DFT results

With PET-OMat-S (machine-learned potential), we obtain for Hf4Mo in R-3m (on the lattice of Ta4Mo) a K_0 of 204 GPa.
Calculations on cubic CaWF6 (calcium tungsten fluoride) in Fm-3m, No. 225 with PET-OMat-S (machine-learned potential) yield a K_0 of 57 GPa.
With PET-MAD-S 1.6 (machine-learned potential), we obtain for Hf4GaGeC2 in P-6m2 a K_0 of 147 GPa.
Calculations on tetragonal Sr2HfSe4 (strontium hafnium selenide) in I4/mmm, No. 139 with PET-MAD-S 1.6 (machine-learned potential) yield a K_0 of 53 GPa.
With MACE-MPA-0 (machine-learned potential), we obtain for orthorhombic CuAgNi2Al2 intermetallic in Amm2, No. 38 (remark: doubtful: it relaxed to a cell whose proportions differ from the given one's by over 8%) a K_0 of 135 GPa.
Calculations on tetragonal MnFe3In4 intermetallic in P4/mmm, No. 123 with DFT (PBEsol) yield a K_0 of 103 GPa.
Calculations on monoclinic IrPd3Ge4 (iridium palladium germanide) in Pm, No. 6 with SevenNet-l3i5 (machine-learned potential) yield a K_0 of 120 GPa.
With r2SCAN meta-GGA, we obtain for trigonal AlGa4BAs6 in P3m1, No. 156 a K_0 of 79 GPa.
Calculations on La3Al15Hf5O37 in Cc with MACE-MPA-0 (machine-learned potential) yield a K_0 of 126 GPa.
With r2SCAN meta-GGA, we obtain for hexagonal LaCuP (lanthanum copper phosphide) in P63/mmc, No. 194 (on the lattice of LaPdP) a K_0 of 75 GPa.
With PET-OMAD-S (machine-learned potential), we obtain for Mg3Pd2Zn in Cmmm a K_0 of 82 GPa.
Calculations on trigonal ordered Sr0.25Ba0.75Au in P3m1, No. 156 (on the lattice of SrCa3Au4) with DFT (PBEsol) yield a K_0 of 27 GPa.
Calculations on Co3CuAl3 in R3m with PET-OMat-S (machine-learned potential) yield a K_0 of 133 GPa.
With HSE06 hybrid DFT, we obtain for cubic Nb3Cu intermetallic in Pm-3n, No. 223 (on the lattice of Nb3Au) a K_0 of 137 GPa.
With r2SCAN meta-GGA, we obtain for cubic RhIn2 intermetallic in Fm-3m, No. 225 a K_0 of 107 GPa.
With EAM (force field), we obtain for Fe5PtNi6 in Immm a K_0 of 158 GPa.